Compound & Space group & Method & Remark & Energy of mixing from Ag2GeS3 and Na2GeS3 in the Cmc21 structure [meV/atom] \\
\hline
NaAgGeS3 & P21 & r2SCAN0 & doubtful: it includes the strain energy of another functional's geometry & 5.449 \\